- ordered In0.2Ga0.8P (space group I-4m2): DFT (PBEsol) lowest q = 0 optical phonon frequency ν_opt (minus sign if imaginary) 61.97 cm-1
- ordered InAs0.4Sb0.6 (space group Imm2): PET-OMat-S (machine-learned potential) volume 33.7 Å^3/atom